low-density amorphous InGaZnO4 (5.53 g/cm³), O atom (bonded to 1 In, 1 Ga and 1 Zn; to 2 In, 1 Ga and 1 Zn without the defect; 2.99 Å from the defect) at interstitial H (charge -1; as a hydroxyl; nearest metals Zn at 2.4 Å, Zn at 2.5 Å, Zn at 2.6 Å, In at 3.3 Å and Ga at 3.4 Å)
functional: DFT (r2SCAN)
remark: not checked against measurements; a learned potential made the glass; it may ionize in a larger cell; metals trap two of the electrons, and in HSE06 such forms are almost never as stable as charge +1; includes a lasting rearrangement of the glass; without the cell's charged background, about 0.2 eV higher per unit of positive charge; with the core hole its sign may differ
initial-state O 1s binding-energy shift (relative to its element's mean in the defect-free film): -0.57 eV
initial-state O 1s binding-energy shift (relative to the same atom without the defect): -0.99 eV